Calculated properties

1. FeP2O7 (Cc): r2SCAN+U hole mass 2° off [101] 3.5 m0, hole eff. mass (b direction) 11 m0, hole mass 17° off [10−1] 35 m0
2. boron subphosphide (R-3m): r2SCAN mh* (ab plane) 1.1 m0, mh* along c 0.42 m0
3. RbLaO2 (P63/mmc): r2SCAN mh* (ab plane) 2.2 m0, mh* along c 3.6 m0
4. MgNiPt2O6 (Cmmm): r2SCAN+U mh* along c 0.92 m0, hole eff. mass (b direction) 14 m0, a-axis hole effective mass 34 m0
5. ZnNiF4 (C2/c): r2SCAN+U m* of holes at 2° from the a-axis 6.2 m0, hole effective mass at 2° from the normal to the ab plane 9.0 m0
6. Cu3VTe3Se (R3m): r2SCAN mh* (ab plane) 0.41 m0, mh* along c 0.74 m0
7. PdRe2O8 (P-3): r2SCAN+rVV10 mh* (ab plane) 3.0 m0, mh* along c 6.9 m0
8. Sr5(AsO4)3F (P63/m): r2SCAN mh* (ab plane) 23 m0, mh* along c 7.6 m0
9. NiCrO4 (C2/m): r2SCAN+U hole effective mass mh* at 21° from [001] 4.2 m0, hole eff. mass (b direction) 5.0 m0, hole mass 3° off [101] 6.4 m0
10. K4Na2Si6O15 (C2/c): r2SCAN mh* along c 19 m0
11. potassium metagallate (Pbca): r2SCAN hole eff. mass (b direction) 6.7 m0, a-axis hole effective mass 12 m0, mh* along c 12 m0
12. BiSAt (P21/m): r2SCAN+rVV10 hole eff. mass (b direction) 0.85 m0, hole mass 7° off [101] 0.90 m0, hole mass 10° off [10−1] 3.2 m0